Computed values

* LuAu2In [Fm-3m], Ga substituting for In, 1 in 8: PET-OMAD-S (machine-learned potential) substitution energy 0.17 eV
* rhombohedral Sb2S3 [No. 166], free-standing 2D crystal, 1L: HSE06@PBE electron affinity 4.85 eV